First-principles data

r2SCAN-D4//ωB97X-D3(BJ) gives the process HOI(g) + e⁻ → IO(g) + H⁺(g) + 2e⁻ (remark: not checked against measurements) a thermodynamic threshold (T = 0 K) of 17.49 eV.
PBE0-D3(BJ)//ωB97X-D3(BJ) predicts that the gas-phase dissociative electron attachment e⁻ + MoO2Cl(OMe) → MoOCl(OMe)⁻ + O (remark: not checked against measurements) has a thermodynamic threshold (T = 0 K) of 4.74 eV.
r2SCAN-D4//ωB97X-D3(BJ) gives e + RuOCl → Cl + RuO+ + 2e (dissociative ionization, gas phase) (remark: not checked against measurements; a ground state's spin is unsure) a thermodynamic threshold (T = 0 K) of 12.86 eV.
ωB97M-V//ωB97X-D3(BJ) gives the gas-phase dissociative electron attachment e⁻ + TiF4(NMe3) → TiF3(NMe3) + F⁻ (remark: not checked against measurements) a thermodynamic threshold (T = 0 K) of 1.91 eV.
ωB97M-V//ωB97X-D3(BJ) predicts that the reaction BCl(PH$_3$)(g) + e⁻ → BCl⁻(g) + PH$_3$(g) (remark: not checked against measurements; a ground state's spin is unsure; the neutral has a lower form) has a thermodynamic threshold (T = 0 K) of 0.14 eV.
r2SCAN-D4//ωB97X-D3(BJ) gives the gas-phase ion-pair formation e⁻ + HNEt2 → NHEt⁺ (rearranged) + C2H5⁻ + e⁻ (parent molecule: diethylamine) (remark: not checked against measurements) a thermodynamic threshold (T = 0 K) of 8.96 eV.
B2GP-PLYP-D3(BJ)//ωB97X-D3(BJ) predicts that the gas-phase dissociative electron attachment e⁻ + GaMe(vinyl) → Ga(vinyl) + CH3⁻ (remark: not checked against measurements) has a thermodynamic threshold (T = 0 K) of 1.40 eV.
ωB97M-V//ωB97X-D3(BJ) gives the gas-phase dissociative electron attachment e⁻ + TiF4(OMe2) → TiF3(OMe2) + F⁻ (remark: not checked against measurements) a thermodynamic threshold (T = 0 K) of 1.96 eV.